CaY3Al8 (space group R3m); AM05; density of states within about 0.4 eV of the Fermi level: 0.544 states/eV per atom
Ba2PdSe (space group R-3m); MACE-MPA-0 (machine-learned potential); shear modulus (Hill average): 16.52 GPa; Young's modulus (Hill average): 42.32 GPa; elastic constant C11: 53.28 GPa; elastic constant C12: 19.41 GPa; elastic constant C13: 21.60 GPa; elastic constant C33: 57.96 GPa
WOBr4 (space group I4), (001) plane strained biaxially by -0.75%; rev-vdW-DF2; volume: 25.8 Å³/atom
CrPt4CoP (space group P4/mmm); GGA-PBEsol (remark: doubtful); net magnetic moment: 0.30 μB/atom
CoIn2 (space group Fddd), +1.5% [001] uniaxial strain; r²SCAN+SOC (remark: doubtful: the average over energy may be far from the value at the Fermi level itself, and can even change the other way); density of states within about 0.4 eV of the Fermi level: 0.868 states/eV per atom
MgCdZn2S4 (space group R3m), +1.5% biaxial strain in the (0001) plane, other dimensions held; DFT-LDA; calculated smallest direct gap: 1.536 eV
RhSeBr (space group P3m1), on the lattice of RhTeBr; DFT-LDA; elastic constant C33: 0.49 GPa; elastic constant C44: 5.32 GPa; Poisson's ratio (Hill average): 0.163
Cu2SiTe4 (space group I-42m); GGA-PBEsol; density of states within about 0.2 eV of the Fermi level: 0.581 states/eV per atom